Crystal  System  Functional  Remark  Average phonon-defect scattering rate at 4 THz [ns⁻¹]  Average phonon-defect scattering rate at 6 THz [ns⁻¹]  Average phonon-defect scattering rate at 8 THz [ns⁻¹]  Average phonon-defect scattering rate at 12 THz [ns⁻¹]  Average phonon-defect scattering rate at 16 THz [ns⁻¹]  Average phonon-defect scattering rate at 24 THz [ns⁻¹]
cubic diamond (carbon)  Li$_{\mathrm{i}}$ center, 1 × 10²⁰ cm⁻³ neutral defects, each with 1 unpaired spin  r²SCAN + T-matrix and Boltzmann transport  this method missed its lab check; leaves out scattering by the defect's spin or reorientation  0.14  0.77  2.8  24  100  110